When the (100) surface of MgPtGa3 [I4mm] (3.8 Å film) is calculated with PBEsol (remark: doubtful), the workfunction is 3.7 eV.
We ran HSE06 on a thin (110)-oriented layer of Zr3RuO (film thickness ~9 Å, plane indexed on the ordered lattice) (remark: doubtful: this k-mesh is coarse for a metal) and found that its workfunction is 3.3 eV.
We ran HSE06 on the La3Ti2N6(101) surface [No. 139] (11.6 Å thick film) and found that its workfunction is 4.4 eV.
We ran PBEsol on the Ba4SrAu(010) surface [No. 11] (12.5 Å thick film) and found that its workfunction is 2.3 eV.